crystal; space group; case; method; remark; electron effective mass [m_0]
TiSiC2; No. 156; (0001) plane strained biaxially by +1.5%, remaining dimensions unchanged; PBE+D2; doubtful; 0.31
GaVO4; Cmmm; on the lattice of AlVO4; DFT (PBE); -; 0.75
SnGe2SiO8; No. 71; -; AM05; -; 0.24
LiGaO2; P4/mmm; +1.6% uniaxial strain along [001]; PW91; -; 0.19
NaLiAl2O4; No. 7; +1% biaxial strain parallel to (100); WC; -; 0.44
NaCuS; No. 129; +2% biaxial strain parallel to (001); WC; -; 0.10
Cs2PbSnI6; No. 83; -1% biaxial strain parallel to (001); DFT (PBEsol); -; 0.13
TaSbO5; No. 6; -; PW91; -; 0.47
AlB3As4; No. 38; -; rVV10; -; 0.30
HfSiO4; No. 216; -; DFT (PBEsol); -; 0.65
SiGe3O8; Immm; -3% biaxial strain in the (001) plane; GLLB-SC; -; 0.35
InB3N4; No. 44; -; r2SCAN+D3(BJ); doubtful: the gap is so narrow that the bands may be inverted; 0.63
Na2BeSiO4; Pc; -; DFT (PBEsol); -; 0.47
HfZr4O10; R-3m; at 20 GPa; r2SCAN+D3(BJ)-ATM; -; 0.83
BeBrCl; No. 46; ε_[001] = -2%, uniaxial; PBE+D3(BJ); -; 0.47
Pb2TiHfO6; No. 38; P = 6 GPa; DFT (PBEsol); -; 0.43
Re3S4Cl; No. 2; +1.5% biaxial strain parallel to (001); PBE+D3(BJ); -; 1.23
HgZnS2; No. 8; +3% uniaxial deformation along [010], cell otherwise fixed; r2SCAN meta-GGA; -; 0.11
Sn4S5Se3; No. 160; ε_[1-100] = -0.75%, uniaxial; DFT (PBEsol); -; 0.33
Ba3Zr2S7; No. 139; -; DFT (PBEsol); -; 0.23
W3MoTe8; No. 187; -; rev-vdW-DF2; -; 0.47
HfZrO4; P21/m; -0.5% biaxial strain in the (010) plane; DFT (PBE); doubtful: the differences between the cells may be largely numerical noise or rounding; 0.88
Mg3Al2N4; C2/c; -; r2SCAN meta-GGA; -; 0.29
GeSb2Se2Te2; -; 2D slab, biaxial in-plane strain ε = +1.5%; DFT (PBEsol); -; 0.11
LuNbO4; No. 115; -; revPBE; doubtful; 0.59
Ga5AlAs6; No. 8; -; DFT (PBEsol); doubtful: the gap is so narrow that the bands may be inverted; 0.02
Sc6AlN7; No. 12; -; r2SCAN+rVV10; doubtful; 0.28
Mg2SnGeO6; No. 146; ε_[11-20] = +2%, uniaxial; revPBE+D3; -; 0.30
Sn3SiO8; No. 3; -; DFT (PBEsol); -; 0.21
Ba2ZrSnO6; No. 225; +1.2% [001]/[110] shear strain; r2SCAN meta-GGA; doubtful; 0.46
NiWO4; No. 13; ε_[001] = -1.5%, uniaxial; PBEsol+U; -; 1.22
TiSi2O6; No. 21; -; DFT (PBE); doubtful; 3.05